Computed values

formula & space group & system & functional & remark & result \\
\hline
GeSi$_5$C$_5$Sn & P2, No. 3 & Al-on-Si substitution (AlSi) (next to 4 C), 1 in 10 & DFT-r2SCAN & - & computed E$_{gap}$ (HOMO-LUMO) 0.000 eV \\
LaPd & Pnma, No. 62 & Ag-on-Pd substitution (AgPd), 1 in 16 & DFT-r2SCAN & - & lattice parameter a 7.490 Å; unit-cell parameter b 4.744 Å; lattice parameter c 5.792 Å; average bond length at the dopant site (9 nearest neighbors) 3.149 Å; relative change in volume per atom 0.752 % \\
Co$_2$PtCu$_4$Al$_3$ & P3m1, No. 156 & neutral Cu-on-Co antisite defect (CuCo) (11-fold site), 30-atom cell, from the pure elements & DFT-PBEsol & - & formation enthalpy -0.49 eV \\
HfZrSi2 & Amm2 & Ga substituting for Si (next to 4 Hf, 2 Si and 3 Zr), 1 in 12 & DFT-r2SCAN & - & lattice parameter a 3.744 Å; unit-cell parameter b 3.739 Å; lattice parameter c 9.906 Å; average bond length at the dopant site (9 nearest neighbors) 2.729 Å; relative change in volume per atom 0.695 % \\
AgCuIn$_2$Se$_4$ & I-42m, No. 121 & - & PET-OMAD-S (machine-learned potential) & - & C$_{44}$ 23.91 GPa; Poisson's ratio from the Hill-averaged bulk and shear moduli 0.369; polycrystalline P-wave velocity 3.673 km s⁻¹; v$_t$ (polycrystal) 1.675 km s⁻¹; Debye temperature from elastic constants 190.7 K \\
Sr$_6$AgCu & P-31c, No. 163 & - & DFT-HSE06 & - & mean density of states in a window of roughly ±0.4 eV centred on E$_F$ 0.778 states/eV per atom \\
Pb$_5$S$_2$Se$_2$Te & Cm, No. 8 & neutral missing Se atom (VSe) (site 2 of 2), 30-atom cell & DFT-r2SCAN & - & computed largest E$_g$ near the Fermi energy 0.663 eV; computed E$_{gap}$ (HOMO-LUMO) 0.663 eV \\
NbF$_4$ & I4/mmm, No. 139 & 2D sheet, 1 layer & rVV10 & - & work function 5.39 eV \\
δ-Pd$_2$Al$_3$ & P-3m1, No. 164 & Zr-on-Al substitution (ZrAl) (6-fold site), 5.56% Zr & DFT-r2SCAN & - & mean density of states in a window of roughly ±0.4 eV centred on E$_F$ 0.272 states/eV per atom \\
TaMoB(001) & Cmcm, No. 63 & 6.3 Å film & rev-vdW-DF2 & - & mean density of states in a window of roughly ±0.2 eV centred on E$_F$ 0.548 states/eV per atom \\
MgRh$_2$Si & P4/mmm, No. 123 & - & HSEsol & - & mean density of states in a window of roughly ±0.4 eV centred on E$_F$ 0.277 states/eV per atom \\
RbIrPoO6 & P312 & (11-20) surface, 5.5 Å film & DFT-HSE06 & doubtful: the cell may not be fully relaxed & γ$_{surf}$ 0.25 J/m^2 \\
NbNi3 & - & (001) film, about 14 Å thick & DFT-HSE06 & - & mean density of states in a window of roughly ±0.2 eV centred on E$_F$ 0.383 states/eV per atom \\
GaAl$_4$P$_2$As$_3$(100) & Imm2, No. 44 & 7.9 Å film & HSE12 & - & computed direct band gap 2.629 eV \\
beta-B$_3$Si & - & - & DFT-r2SCAN & - & formation energy -0.04 eV atom⁻¹ \\
Hf$_5$C$_4$N & I4/m, No. 87 & - & DFT-r2SCAN & - & V/N 12.3 Å³/atom \\
BiTeS(001) & C2/m, No. 12 & 5.6 Å film & DFT-HSE06 & - & computed direct band gap 1.501 eV \\
CdHg2Zn2Se5 & Imm2 & (100) surface, 4.2 Å film & r2SCAN+rVV10 & - & EA 3.84 eV \\
LiScIrSb(110) & F-43m, No. 216 & 6.8 Å film & HISS & doubtful: it includes the strain energy of another functional's geometry & γ$_{surf}$ 1.20 J/m^2 \\
Cu$_4$In$_3$Bi & Pmm2, No. 25 & - & DFT-r2SCAN & - & V/N 19.1 Å³/atom \\
K$_4$Hf$_5$O$_{12}$ & P-3m1, No. 164 & neutral missing O atom (VO) (3-fold site), 42-atom cell & SOGGA & - & computed largest E$_g$ near the Fermi energy 1.445 eV; computed E$_{gap}$ (HOMO-LUMO) 1.055 eV \\
CoNi$_3$Al$_4$ & Pmmm, No. 47 & - & DFT-r2SCAN & - & unit-cell parameter b 4.056 Å; lattice parameter c 8.128 Å \\
CuAl2-type FeGe$_2$ & - & Mg-on-Ge substitution (MgGe), 1 in 16 & DFT-PBEsol & - & mean density of states in a window of roughly ±0.4 eV centred on E$_F$ 0.528 states/eV per atom; spin polarization ratio near the Fermi energy -28.81 %; total spin magnetic moment of the cell 8.919 Bohr magnetons; largest on-site spin moment 1.294 Bohr magnetons \\
MgCoAs(110) & Pnma, No. 62 & 10.1 Å film & r2SCAN+rVV10 & doubtful: it includes the strain energy of another functional's geometry & γ$_{surf}$ 1.47 J/m^2 \\